At the DFT (r2SCAN) level, NbRhIrPt [#47] shows an interband part of Im ε(ω) at a photon energy of 0.5 eV of 18, an interband part of Im ε(ω) at a photon energy of 0.75 eV of 33, an interband part of Im ε(ω) at a photon energy of 1 eV of 41, an interband part of Im ε(ω) at a photon energy of 1.25 eV of 36, an interband part of Im ε(ω) at a photon energy of 1.5 eV of 33 and an interband part of Im ε(ω) at a photon energy of 2 eV of 44.
At the DFT (r2SCAN) level, Mg2PdGa [P63/mmc] shows a position of the reflectivity dip of 440 nm and a reflectance at the dip of 47 %.
According to DFT (r2SCAN), Ba2Pd2Al [Fdd2] has a Ba 5d projected DOS at the Fermi level (states/eV per Ba atom) of 0.54, a Pd 4d projected DOS at the Fermi level (states/eV per Pd atom) of 0.26 and an Al 3p projected DOS at the Fermi level (states/eV per Al atom) of 1.16.
According to DFT (r2SCAN), SrSnSe2F [P4/nmm] has a volume per atom of 24 Å³/atom.
According to DFT (r2SCAN), La4PdPt2 [#12] has an abs. cross section per particle volume (small sphere in water, 400–700 nm) of 24 μm²/μm³ and an abs. cross section per particle volume (small sphere in water, 700–1350 nm) of 6.6 μm²/μm³.
According to DFT (r2SCAN), HfTiCo2Ir2Zn2 [#115] (remark: metallic, and in good metals electrons carry most of the heat) has a bulk-to-shear modulus ratio of 2.67, a compressional wave velocity of 4.67 km s⁻¹, a shear wave velocity of 2.33 km s⁻¹, a Debye-averaged speed of sound of 2.62 km s⁻¹, a ΘD of 323 K and an amorphous limit of the lattice thermal conductivity of 0.89 W/m·K.
At the r2SCAN+rVV10 level, C14H20MnN2O10 [#2] shows a carbon 2p occupation number per atom of 2.4, a carbon 2p band centre (filled states only, valence band top at zero) of -6.50 eV, an oxygen 2p occupation number per atom of 4.9 and an oxygen 2p band centre (filled states only, valence band top at zero) of -5.01 eV.
According to r2SCAN+rVV10, Cs2Ni3Se4 [Fmmm] has an elastic stiffness constant C11 of 72.8 GPa, an elastic stiffness constant C12 of 28.6 GPa, an elastic stiffness constant C13 of 13.5 GPa, an elastic stiffness constant C22 of 74.8 GPa, an elastic stiffness constant C23 of 16.0 GPa and an elastic stiffness constant C33 of 26.7 GPa.
According to hybrid DFT (HSE06), BiCl [#12] has a calculated smallest valence-to-conduction band separation at the same k-point of 1.09 eV, a calculated fundamental gap including spin–orbit effects of 0.07 eV and a calculated direct band gap with SOC of 0.08 eV.
According to DFT (r2SCAN), ZrTi2In4 [#139] has a volume per atom of 21 Å³/atom.
At the DFT (r2SCAN) level, ordered Sr0.5Ca0.5Pd [#123] shows a shortest Ca–Pd distance of 3.12 Å and a shortest Sr–Pd distance of 3.12 Å.
According to DFT (r2SCAN), W2NiB2 [P4/mbm] has a plasma frequency ωp of 4.48 eV, a root-mean-square Fermi velocity of 4.84 ×10⁵ m/s, an interconnect figure of merit ρλ of 12.3 ×10⁻¹⁶ Ω m², an ωp,min of 4.30 eV, an ωp,max of 4.57 eV and a ρ × λ (best axis) of 11.9 ×10⁻¹⁶ Ω m².
According to r2SCAN+rVV10, InBi2 [#139] has a perceptual lightness L* of 87, a CIELAB a* (+ red, − green) of 0.00, a b* of -4 and a C* value in CIELAB color space of 4.
According to DFT (r2SCAN), YHfCu [Cmcm] has a shortest Hf–Cu distance of 2.67 Å and a shortest Y–Cu distance of 3.00 Å.
According to r2SCAN+rVV10, Fr6H5Br [#12] has a shortest Fr–H distance of 3.06 Å and a shortest Fr–Br distance of 3.55 Å.
At the DFT (r2SCAN) level, Cu3Ag [#194] shows a DOS at the Fermi level of 0.32 per eV per atom.